First-principles data

Cl<sub>3</sub>Cs in R-3m was studied in vdW-DF-cx (remark: doubtful: it relaxed to a cell whose proportions differ from the given one's by over 8%), where its formation energy equals -1.33 eV/atom.

Within PET-OMat-S (machine-learned potential), CuTa in Pm-3m is found to have a formation energy of 0.19 eV/atom.

NiV in Pmma was studied in SevenNet-0 (machine-learned potential), where its formation energy equals -0.18 eV/atom.

Within r2SCAN+SOC, ThPb in Pm-3m is found to have a formation energy of -0.36 eV/atom.

Within PBEsol, LiSiNO in Pmmn is found to have a formation energy of -1.80 eV/atom.

HfW3C2N2 in R-3m was studied in PET-OMat-S (machine-learned potential), where its formation energy equals -0.16 eV/atom.

CuGaMg<sub>2</sub>Se<sub>4</sub> in Ama2 was studied in r²SCAN, where its formation energy equals -0.97 eV/atom.

Within HSE06, CHf<sub>2</sub>S MAX phase in P6<sub>3</sub>/mmc (remark: doubtful: it includes the strain energy of another functional's geometry) is found to have a formation energy of -1.50 eV/atom.

Within PBEsol, BiSe<sub>6</sub>Sr<sub>2</sub>Ti in R-3 is found to have a formation energy of -1.08 eV/atom.

Within RPA@r2SCAN, ordered WSi<sub>1.5</sub>Ge<sub>0.5</sub> in Amm2 is found to have a formation energy of 0.10 eV/atom.

Mn2FeCoNi2 in P3m1 was studied in PET-OMat-S (machine-learned potential), where its formation energy equals 0.05 eV/atom.

CaPt<sub>5</sub> in P6/mmm was studied in r²SCAN, where its formation energy equals -0.59 eV/atom.

ordered LuTe<sub>0.5</sub>S<sub>0.5</sub> in R-3m was studied in PBEsol, where its formation energy equals -1.57 eV/atom.

AuSbSn in R-3m was studied in BEEF-vdW, where its formation energy equals -0.01 eV/atom.

AlLa<sub>4</sub>SbSe<sub>2</sub> in P2/m was studied in LDA (remark: doubtful: it includes the strain energy of another functional's geometry), where its formation energy equals -1.35 eV/atom.

Te<sub>2</sub>V in P6<sub>3</sub>mc was studied in MACE-MPA-0 (machine-learned potential) (remark: doubtful: it includes the strain energy of another functional's geometry), where its formation energy equals -0.33 eV/atom.

Within r2SCAN-L, ordered SnZnSe<sub>0.5</sub>Te<sub>1.5</sub> in P3m1 (remark: doubtful: it includes the strain energy of another functional's geometry) is found to have a formation energy of -0.29 eV/atom.

Ta2S5 in C2/c was studied in MACE-MPA-0 (machine-learned potential), where its formation energy equals -0.76 eV/atom.

VTiMoS6 in P3m1 was studied in r2SCAN+D3(BJ), where its formation energy equals -1.19 eV/atom.

BiHf<sub>4</sub>Pt<sub>4</sub>Sb<sub>3</sub> in Fmm2 was studied in HSE06+D3(BJ), where its formation energy equals -0.72 eV/atom.

C<sub>26</sub>H<sub>16</sub>S<sub>2</sub> in P2<sub>1</sub>/c was studied in r2SCAN+D3(BJ)+SOC (remark: doubtful: it includes the strain energy of another functional's geometry), where its formation energy equals -0.03 eV/atom.

Within OFR2, Au<sub>2</sub>CoIn<sub>2</sub> in P3m1 is found to have a formation energy of -0.03 eV/atom.

Al<sub>6</sub>Co<sub>2</sub>CuRh<sub>2</sub>Ru in Pmm2 was studied in vdW-DF-C09 (remark: doubtful: it includes the strain energy of another functional's geometry), where its formation energy equals -0.71 eV/atom.

Within SCAN, Au<sub>5</sub>Pd<sub>4</sub> in C2/m is found to have a formation energy of -0.11 eV/atom.